DFT results

At the transition-state theory on HSE06-D3(BJ)//r2SCAN+rVV10 with a ωB97M-V cluster correction level, the reaction O-BCl2* + H2O2 → O-BCl(OOH)* + HCl (co-reactant's ligand exchange; following O-H* + BCl3 → O-BCl2* + HCl; the grafted B is bonded to one O of the surface) on α-cristobalite SiO2(101) with a single-silanol density of 4.9 nm⁻² (1.63 nm² cell) (remark: r2SCAN+rVV10 missed its lab check on barriers) shows a log_10 r for barrier crossing from the gas phase (r in s⁻¹ per unoccupied site, p = 1 Torr, T = 100 °C) of 4.2, a log_10 r for barrier crossing from the gas phase (r in s⁻¹ per unoccupied site, p = 1 Torr, T = 200 °C) of 3.2, a log_10 r for barrier crossing from the gas phase (r in s⁻¹ per unoccupied site, p = 1 Torr, T = 300 °C) of 2.5, a log_10 r for barrier crossing from the gas phase (r in s⁻¹ per unoccupied site, p = 1 Torr, T = 400 °C) of 2.1, a log10 k for the surface reaction of the adsorbed reactant (k in s⁻¹, 100 °C) of 7.4 and a log10 k for the surface reaction of the adsorbed reactant (k in s⁻¹, 200 °C) of 8.4.